Calculated properties

r2SCAN+D3(BJ) run on Lu2O3 (10-11) surface in R-3c, no. 167, 9.2 Å film finished: electron affinity χ = 2.0 eV [expt.: Lu2O3 (Ia-3): electron affinity = 2 eV]
r2SCAN+rVV10 run on Ag2TeS in Cmc21, (100) surface, 11.1 Å film finished: ionization potential = 5.0 eV
DFT (PBEsol) run on Ba4Zn4P2BiSbO2 in P1 (remark: doubtful: it relaxed to a cell whose proportions differ from the given one's by over 8%) finished: ΔHf = -1.1 eV per atom
r2SCAN-L run on Ni2CuAl4 (10-11) surface in R-3m, no. 166, 10.4 Å film finished: N(E) within ~0.2 eV of EF = 0.474 states/eV per atom
DFT-LDA run on PtCu4 (0 0 1) surface in I4/m, no. 87, 7.4 Å film (remark: doubtful: the k-mesh, or the interpolation on it, may be too coarse) finished: WF = 5.1 eV
MS-PBEl run on LaThPt4Si4 in C2/m, no. 12, substitutional arsenic on the silicon site (site 2 of 2), 1 in 12 finished: N(E) within ~0.4 eV of EF = 0.389 states/eV per atom
HISS run on Zr2O in P-31m, neutral Zr vacancy, 27-atom cell finished: N(E) within ~0.4 eV of EF = 0.390 states/eV per atom
HSE06 hybrid DFT run on 3R-LaCuO2, substitutional arsenic on the copper site, 1 in 8 finished: theoretical HOMO-LUMO gap = 1.553 eV, net spin magnetisation per cell = 2 μB
MACE-MPA-0 (machine-learned potential) run on GaAlO3 in R3c, no. 161 finished: atomic volume = 9 Å^3/atom
MACE-MPA-0 (machine-learned potential) run on ZrCrAlC in P-6m2, no. 187 (remark: without LO-TO splitting) finished: maximum zone-center phonon frequency (no LO-TO splitting) = 537 cm-1
PET-OMat-S (machine-learned potential) run on LuAu3 in Pmmn finished: G_VRH = 30.49 GPa, Young's modulus (Voigt–Reuss–Hill average) = 83.85 GPa, isotropic Poisson ratio (VRH) = 0.375, vL (polycrystal) = 3.046 km/s, speed of sound (shear waves, polycrystal) = 1.361 km/s, θD from the mean sound velocity = 170.4 K
r2SCAN meta-GGA run on 24R-SiC, substitutional chlorine on the carbon site (site 3 of 8), 12.5% Cl finished: ΔV_atom/V_atom = 14.72 %
r2SCAN meta-GGA run on ordered PbSe0.25Te0.75 in Pmmm, no. 47, neutral vacancy on the lead sublattice (site 3 of 3), 32-atom cell finished: mean radial displacement of the defect's first coordination shell (positive outward) = 0.003 angstrom, maximum host-atom displacement = 0.092 angstrom
DFT-LDA run on ordered Si0.25Ge0.75S in Cm, no. 8 (remark: doubtful: it includes the strain energy of another functional's geometry) finished: mixing energy relative to SiS and GeS in the Cmc21 structure = 1.465 meV/atom
r2SCAN+SOC run on PtCuAl (1 1 0) surface in F-43m, no. 216, 4.1 Å film finished: surface energy σ = 1.3 J/m²
r2SCAN+SOC run on ZrMoN2 in R-3, no. 148 finished: N(E) within ~0.4 eV of EF = 0.304 states/eV per atom
r2SCAN+D3(BJ) run on V5Al in Cmmm, no. 65 finished: theoretical Eg = 0.0 eV
DFT (PBEsol) run on Ta6NbCo6 in R-3m, no. 166 (remark: without LO-TO splitting) finished: maximum zone-center phonon frequency (no LO-TO splitting) = 321 cm-1
MS0 run on SrHF (1 0 1) surface in P4/nmm, no. 129, 13.3 Å film finished: ionization potential = 5.0 eV
PET-MAD-S 1.6 (machine-learned potential) run on Ti2NbGe in P2_1/m, no. 11 finished: speed of sound (shear waves, polycrystal) = 2.683 km/s, θD from the mean sound velocity = 353.7 K
PET-OMat-S+D3(BJ) (machine-learned potential) run on ordered AlP0.4Sb0.6 in R3m, no. 160 finished: elastic tensor component C44 = 26.89 GPa, isotropic Poisson ratio (VRH) = 0.288, Vickers hardness (empirical model) = 4.629 GPa, vL (polycrystal) = 5.283 km/s, speed of sound (shear waves, polycrystal) = 2.884 km/s, θD from the mean sound velocity = 326.1 K
HSE06 hybrid DFT run on Co2Pt2Ni5 in C2/m, no. 12 (remark: doubtful: it relaxed to a cell whose proportions differ from the given one's by over 8%) finished: N(E) within ~0.4 eV of EF = 0.261 states/eV per atom, spin polarisation of the electronic states near the Fermi level = -17.43 %, maximum site-projected spin moment = 2.327 μB
HSE03 run on La3FeC3 (1 1 0) surface in Cmcm, no. 63, 13.4 Å film (remark: doubtful: it includes the strain energy of another functional's geometry) finished: surface energy σ = 1.6 J/m²
r2SCANh run on Sr2LaNbN4 in Pmn2_1, no. 31, neutral vacancy on the niobium sublattice, 32-atom cell finished: theoretical largest energy gap near the Fermi level = 1.109 eV, theoretical HOMO-LUMO gap = 1.109 eV, net spin magnetisation per cell = 5 μB
HSE06 hybrid DFT run on Sr2PtNiO6 in R-3, Pd substituting for Ni, 1 in 4 finished: substitutional energy = 0.7 eV
HSE06 hybrid DFT run on Mg2AgAlS4 (1 0 0) surface in I-42m, no. 121, 11.3 Å film finished: surface energy σ = 0.9 J/m²
DFT (PBEsol) run on ordered In0.2Al0.8As0.2Sb0.8 (11-20) surface in R3m, no. 160, 6.5 Å film finished: surface energy σ = 0.6 J/m²
rev-vdW-DF2 run on ScSbS3 in P2_1/m, no. 11, 2D form, 2 layers finished: ionization potential = 5.8 eV
SevenNet-l3i5 (machine-learned potential) run on Hf2N2Se in Immm finished: atomic volume = 18 Å^3/atom
vdW-DF2 run on Y3Zn2Si4 (0 1 0) surface in C2/m, no. 12, 8.1 Å film finished: N(E) within ~0.2 eV of EF = 0.466 states/eV per atom
DFT-LDA run on ZrGaSe (1 0 0) surface in P4/nmm, no. 129, 7.3 Å film finished: WF = 4.6 eV
GFN1-xTB (tight binding) run on ordered Al0.2Ga0.8P0.4As0.6 in Cm, no. 8 finished: mixing energy relative to Al5P2As3 and Ga5P2As3 in the Imm2 structure = -20.84 meV/atom